DFT results

Calculations on an O atom (bonded to 4 Ga; 3.90 Å from the defect) at interstitial H (charge -1; as H on metal; nearest metals Ga at 1.5 Å, Ga at 2.9 Å, Ga at 2.9 Å, Ga at 3.0 Å and Ga at 3.0 Å) in amorphous form of Ga2O3 with HSE06 on r²SCAN geometries (remark: such values missed their lab check; a learned potential made the glass; usually not the lowest form at this charge; includes a lasting rearrangement of the glass) yield a ¹⁷O quadrupolar coupling constant C_Q of -2.56 MHz.